We ran r2SCAN ΔSCF on r2SCAN+rVV10 geometries on an N atom (in C6H19N3OTa; bonded to 2 C and Ta; N-C 1.45 to 1.46 Å, N-Ta 2.00 Å) of the adsorbed product of the step O-Ta(NMe2)4* + H2O → O-Ta(NMe2)3(OH)* + HNMe2 (earlier: Ta(NMe2)5 binds at O-H and loses NMe2 as HNMe2) on (101) surface of α-cristobalite SiO2 with a single-silanol density of 4.9 nm⁻² (coverage 0.61 per nm²) (remark: not checked against measurements; the product may have lower forms) and found that its core-level N 1s binding-energy shift (relative to N bonded to 2 C and Ta in gaseous Ta(NMe2)5, the mean over its unlike such atoms) is 0.74 eV, its initial-state part of the N 1s shift (relative to N bonded to 2 C and Ta in gaseous Ta(NMe2)5, the mean over its unlike such atoms) is 1.26 eV and its final-state (screening) part of the N 1s shift (relative to N bonded to 2 C and Ta in gaseous Ta(NMe2)5, the mean over its unlike such atoms) is -0.52 eV.